* sapphire (aluminium oxide), Ta_Al center, charge -1, spin 3/2, about C3 symmetry, nucleus: O with 3 Al at 1.79 to 1.92 Å and 1 Ta at 2.11 Å, 2.11 Å from the atom with the most spin, mean of 3 alike: HSE06 hybrid DFT smallest-magnitude principal value of the ¹⁷O hyperfine tensor -0.78 MHz, ¹⁷O principal hyperfine coupling constant (middle by magnitude) -2.05 MHz, largest-magnitude principal value of the ¹⁷O hyperfine tensor 4.73 MHz, A_iso^core(¹⁷O) 1.71 MHz
* monoclinic hafnium dioxide [P21/c], Ca_Hf-V_O complex, charge -1, spin 1/2, on the O site with 3 Hf at a mean 2.08 Å, about C1 symmetry, nucleus: O with 3 Hf at 2.09 to 2.22 Å and 1 Ca at 2.33 Å, 4.52 Å from the atom with the most spin: HSE06 hybrid DFT smallest-magnitude principal value of the ¹⁷O hyperfine tensor -3.90 MHz, ¹⁷O principal hyperfine coupling constant (middle by magnitude) -4.07 MHz, largest-magnitude principal value of the ¹⁷O hyperfine tensor -12.8 MHz, A_iso^core(¹⁷O) 1.88 MHz
* β-Ga2O3 [C2/m], Be on Ga's site next to interstitial H, charge +1, spin 1/2, on the Ga site with 4 O at a mean 1.84 Å, about C1 symmetry, nucleus: O with 3 Ga at 1.87 to 1.99 Å, 2.41 Å from the atom with the most spin: HSE06 hybrid DFT smallest-magnitude principal value of the ¹⁷O hyperfine tensor -12.1 MHz, ¹⁷O principal hyperfine coupling constant (middle by magnitude) -12.2 MHz, largest-magnitude principal value of the ¹⁷O hyperfine tensor -126 MHz, A_iso^core(¹⁷O) 32.2 MHz
* monoclinic ZrO2 [P21/c], Ir on Zr's site, charge 0, spin 1/2, about C1 symmetry, nucleus: O with 1 Ir at 2.07 Å and 3 Zr at 2.19 to 2.32 Å, 2.07 Å from the atom with the most spin: HSE06 hybrid DFT smallest-magnitude principal value of the ¹⁷O hyperfine tensor -1.11 MHz, ¹⁷O principal hyperfine coupling constant (middle by magnitude) -3.31 MHz, largest-magnitude principal value of the ¹⁷O hyperfine tensor -27.9 MHz, A_iso^core(¹⁷O) 5.43 MHz
* ordered Hf0.5Zr0.5O2 [Pc], Ga_Hf-Ga_Hf complex, polar orthorhombic phase, Hf and Zr in alternate (001) planes, charge -1, spin 1/2, about C1 symmetry, nucleus: O with 2 Hf at 2.04 to 2.14 Å and 1 Zr at 2.15 Å, 4.92 Å from the atom with the most spin: HSE06 hybrid DFT (remark: this charge is never the stable one) smallest-magnitude principal value of the ¹⁷O hyperfine tensor -0.36 MHz, ¹⁷O principal hyperfine coupling constant (middle by magnitude) -0.48 MHz, largest-magnitude principal value of the ¹⁷O hyperfine tensor -8.91 MHz, A_iso^core(¹⁷O) 2.31 MHz